Computed values

pyrochlore Sc2Si2O7, at 8 gigapascals; PBEsol; lowest optical phonon at the zone centre (negative if imaginary): 63.90 cm⁻¹
MoSi2-type Au2Al, +0.5% (001) biaxial strain; EAM (force field); lowest optical phonon at the zone centre (negative if imaginary): 94.55 cm⁻¹
SiGe (P3m1), +1.5% biaxial strain in the (0001) plane; GFN1-xTB (tight binding); lowest optical phonon at the zone centre (negative if imaginary): 49.29 cm⁻¹
YZnPO (R-3m), +4.5% [1-100]/[11-20] shear strain; PET-MAD-S 1.6+D3(BJ) (machine-learned potential); lowest optical phonon at the zone centre (negative if imaginary): 88.97 cm⁻¹
PtCoO2 (R-3m); HISS; lowest optical phonon at the zone centre (negative if imaginary): 174.8 cm⁻¹
PbZrO3 (P21/m), at 16 gigapascals; PBEsol; lowest optical phonon at the zone centre (negative if imaginary): 65.32 cm⁻¹; mean electronic relative permittivity: 6.851; long-wavelength refractive index (mean over directions): 2.618; vs experiment: PbZrO3 (Pbam) at ambient pressure: electronic permittivity = 4.8, refractive index = 2.18 (at 589 nm, middle principal value)
NaCaLaCl6 (P3); PBEsol; lowest optical phonon at the zone centre (negative if imaginary): 59.61 cm⁻¹; mean electronic relative permittivity: 3.634; long-wavelength refractive index (mean over directions): 1.906; birefringence (extraordinary less ordinary index): 0.042
Zr4S3SeTe4 (P3m1); r²SCAN+rVV10; lowest optical phonon at the zone centre (negative if imaginary): 13.07 cm⁻¹
Ca5Se4Te (I4/m); PBEsol; lowest optical phonon at the zone centre (negative if imaginary): 73.84 cm⁻¹; mean electronic relative permittivity: 6.070; mean lattice thermal conductivity at 300 K: 7.072 W/(m K); lattice thermal conductivity across the c axis at 300 K: 6.663 W/(m K); lattice thermal conductivity along the c axis at 300 K: 7.889 W/(m K); mean lattice thermal conductivity at 300 K with a single isotope of each element: 7.385 W/(m K)
TiNbRu3Ag (Amm2); PBEsol; lowest optical phonon at the zone centre (negative if imaginary): 64.62 cm⁻¹
Ga2Al3Sb5 (I-4m2); PBEsol; lowest optical phonon at the zone centre (negative if imaginary): 44.17 cm⁻¹; mean lattice thermal conductivity at 300 K: 29.13 W/(m K); lattice thermal conductivity across the c axis at 300 K: 32.44 W/(m K); mean lattice thermal conductivity at 300 K with a single isotope of each element: 29.66 W/(m K)
Zr2NbMo3 (R-3m); PBEsol; lowest optical phonon at the zone centre (negative if imaginary): 158.3 cm⁻¹; resistivity from phonons at 300 K (in the basal plane): 14.63 μΩ cm; resistivity from phonons at 300 K (along c): 17.88 μΩ cm; electron-phonon coupling constant λ: 0.313; electrons' mean free path at 300 K: 8.231 nm
SrCu2 (P6/mmm); HSE06; lowest optical phonon at the zone centre (negative if imaginary): 112.8 cm⁻¹
KLa2RuO6 (C2/m); PBEsol (remark: not the ground state); lowest optical phonon at the zone centre (negative if imaginary): 46.47 cm⁻¹
CaBi2ZrO6 (R3), at 3 gigapascals; r²SCAN+D3(BJ); lowest optical phonon at the zone centre (negative if imaginary): 79.87 cm⁻¹; mean electronic relative permittivity: 5.304; long-wavelength refractive index (mean over directions): 2.303; birefringence (extraordinary less ordinary index): -0.077
NaLiAgBi (F-43m); PBEsol; lowest optical phonon at the zone centre (negative if imaginary): 80.66 cm⁻¹
CaAgSb (P63mc); PET-OMAD-S (machine-learned potential); lowest optical phonon at the zone centre (negative if imaginary): 71.10 cm⁻¹
Ca4Bi6O13 (Amm2), at 15 GPa; r2SCAN; lowest optical phonon at the zone centre (negative if imaginary): 58.42 cm⁻¹
ZrGaCd2 (I4/mmm), lattice fixed to that of ZrGaTl2; HSE06; lowest optical phonon at the zone centre (negative if imaginary): 61.64 cm⁻¹
Ba4Zn (I4/mmm); HSE06; lowest optical phonon at the zone centre (negative if imaginary): 23.91 cm⁻¹
Ag3Cu (I4/mmm); PET-OMat-S (machine-learned potential); lowest optical phonon at the zone centre (negative if imaginary): 97.03 cm⁻¹
VPt2Ga (Fm-3m); PBEsol; lowest optical phonon at the zone centre (negative if imaginary): 49.85 cm⁻¹
InGa2AlO6 (R-3); PBEsol; lowest optical phonon at the zone centre (negative if imaginary): 112.9 cm⁻¹
Mg2Hg4Se5S (Cm), +0.75% (100) biaxial strain; SevenNet-l3i5 (machine-learned potential); lowest optical phonon at the zone centre (negative if imaginary): 24.70 cm⁻¹
TaNbPt4Al6 (I4/mmm); PBEsol; lowest optical phonon at the zone centre (negative if imaginary): 49.64 cm⁻¹
AsF3 (Ama2); rVV10; lowest optical phonon at the zone centre (negative if imaginary): 45.55 cm⁻¹
W4VC5 (P-6m2); PBEsol; lowest optical phonon at the zone centre (negative if imaginary): 90.03 cm⁻¹; resistivity from phonons at 300 K (in the basal plane): 20.21 μΩ cm; resistivity from phonons at 300 K (along c): 75.21 μΩ cm; electron-phonon coupling constant λ: 0.299; electrons' mean free path at 300 K: 9.484 nm
PbSi3Ge4 (R3m), biaxially strained by -2.25% in the (0001) plane, cell otherwise fixed; PBEsol; lowest optical phonon at the zone centre (negative if imaginary): 25.85 cm⁻¹
NbZr2C (Cmcm); r2SCAN; lowest optical phonon at the zone centre (negative if imaginary): 68.61 cm⁻¹
CuNbO3 (C2/m), +2.4% (001) biaxial strain; PBEsol; lowest optical phonon at the zone centre (negative if imaginary): 35.11 cm⁻¹
NbZn2Al (P4/mmm); SevenNet-l3i5 (machine-learned potential); lowest optical phonon at the zone centre (negative if imaginary): 126.5 cm⁻¹
Fe3Al2Sn (P-3m1); r2SCAN; lowest optical phonon at the zone centre (negative if imaginary): 21.44 cm⁻¹